Computed values

Q: What does HSE06 ΔSCF on r2SCAN geometries give for an O atom (of a hydroxyl; neighbours Ga at 2.01 Å (which has 5 O), In at 2.18 Å (4 O); H at 0.986 Å; 0.99 Å from the defect) at interstitial H (charge -1; as a hydroxyl; nearest metals Zn at 2.3 Å, Ga at 2.3 Å, In at 2.6 Å, Ga at 2.7 Å and Ga at 3.2 Å) in am-InGaZnO4 (remark: a learned potential made the glass; it may ionize in a larger cell; metals trap two of the electrons, and in HSE06 such forms are almost never as stable as charge +1; includes a lasting rearrangement of the glass; without the cell's charged background, about 0.2 eV higher per unit of positive charge)?
A: The O 1s binding energy relative to the average for oxygen in the defect-free film is 0.88 eV.

Q: What does PBEsol give for calcium-doped ZrO2 in the polar Pca2_1 phase, Ca on 9.38% of cation sites with compensating V_O on 4.69% of O sites (fully relaxed, one Zr29Ca3O61 special quasirandom structure (SQS), single-domain, x_1 along the long axis and x_3 along P, with P referenced to fluorite) (remark: not checked against measurements; the polar phase is strongly distorted; uncertain, as one strain is very soft; functionals disagree widely)?
A: The piezoelectric strain constant d33 is -1.6 pm/V.

Q: What does r2SCAN + T-matrix and Boltzmann transport give for a S_N center in zinc-blende boron nitride (defect charge +1, carrier-phonon scattering not included) (remark: this method missed its lab check on dopants that give free carriers; the defect's scattering is probably a little low)?
A: The number density of defects degrading the 300 K lattice thermal conductivity by 10% is 1.2e+19 per cm³ and the number density of defects degrading the 300 K lattice thermal conductivity by 50% is 2.3e+20 per cm³.

Task: estimate the LDA on r2SCAN geometries result for the intrinsic-type stacking fault on the (111) plane of cubic AlAs (aluminium arsenide) (No. 216) (3% compressive strain normal to the plane, including the work done against the constant normal stress) (remark: not checked against measurements).
Answer: fault energy per unit area 31.2 mJ/m²

Task: estimate the scalar-relativistic Hartree-Fock result for an isolated pair of neutral K and Sr atoms (lowest electronic state found, head-on collision, by centre-of-mass energy) (remark: not checked against measurements).
Answer: minimum interatomic separation R_min in a collision at 1000 eV 0.551 Å and minimum interatomic separation R_min in a collision at 3000 eV 0.3772 Å

Q: What does binary-encounter-Bethe (BEB) theory on Hartree-Fock orbitals with an ωB97M-V threshold give for gaseous GeH2(NMe3) (name: dihydrido(trimethylamine)germanium) (remark: not checked against measurements)?
A: The σ_ion (total, electron impact, 50 eV) is 14.7 Å², the σ_ion (total, electron impact, 70 eV) is 15.2 Å², the σ_ion (total, electron impact, 100 eV) is 14.4 Å², the σ_ion (total, electron impact, 200 eV) is 11.1 Å², the σ_ion (total, electron impact, 500 eV) is 6.37 Å² and the σ_ion (total, electron impact, 1000 eV) is 3.83 Å².

Q: What does r2SCAN+rVV10 + SOC give for Nb_Mo+V_S defect complex in free-standing 2H-MoS2 single layer (remark: such values missed their lab check)?
A: The (+/0) CTL above the VBM is -0.30 eV, the (+/0) CTL below the CBM is 2.03 eV, the Fermi-level position of the +1/0 charge-state transition, with the vacuum level as zero is -6.42 eV, the (0/−) CTL above the VBM is 0.63 eV, the (0/−) CTL below the CBM is 1.10 eV and the Fermi-level position of the 0/-1 charge-state transition, with the vacuum level as zero is -5.50 eV.

Q: What does ωB97M-V//PBE0-D3(BJ) give for the gas-phase reaction Mo(NtBu)2(NEtMe)2 → Mo(NtBu)2(NEtMe) + NEtMe (remark: not checked against measurements)?
A: The BDE at 298 K is 301.1 kJ/mol, the Gibbs free energy of reaction at 298 K and 1 bar is 237 kJ/mol, the Gibbs free energy of reaction at 500 K and 1 bar is 192 kJ/mol and the Gibbs free energy of reaction at 700 K and 1 bar is 147 kJ/mol.

Task: estimate the r2SCAN-D4//rev-vdW-DF2 result for solid Co(hmds)(tmeda)(C4H14NSi2) (C4H14NSi2 has SMILES C[SiH](C)[N-][SiH](C)C) (molecular crystal, space group P21, 2 formula units per primitive cell) (remark: the same calculation in rev-vdW-DF2 missed its lab check on differences between like compounds).
Answer: vibrationless sublimation energy Δ_subE at 0 K 127.5 kJ/mol, ΔH_sub(298 K) estimated as ΔE_static − 2RT 122.5 kJ/mol and DFT-D4 dispersion term in the electronic sublimation energy 86.4 kJ/mol

Q: What does RPBE at r2SCAN's lattice give for a Si_Al center in α-aluminum(III) oxide (No. 167) (q = -1, point group C3)?
A: The mean separation of the defect's silicon atom from 3 neighbouring oxygen atoms is 1.730 Å.

Q: What does HISS give for N on O's site in amorphous In-Ga-Zn oxide (In:Ga:Zn = 1:3:2) (at an O site originally bonded to Ga at 1.85 Å, Ga at 1.87 Å, Ga at 1.89 Å) (remark: a learned potential made the glass; not checked against measurements, and a related check on crystals missed; a single hole may be bound too weakly; one site in one model)?
A: The effective U parameter (correlation energy) is 0.13 eV.

Task: estimate the r2SCAN+rVV10 result for a slab model of the antipolar orthorhombic Pbca Hf0.5Zr0.5O2 (201) surface (free-standing, 7 cation layers) (10.0 x 5.2 x 5.1 Å reference cell for hkl, interleaved Hf and Zr planes, uncovered surfaces) (remark: not checked against measurements).
Answer: specific surface energy (mean of both faces) 1.9 J m⁻², relative energy with the bulk monoclinic (P21/c) phase set to zero 639.7 meV per cation, E(parent bulk) − E(monoclinic P21/c bulk) 21.6 meV per cation and absolute difference in E_vac between the top and bottom surfaces 0.04 eV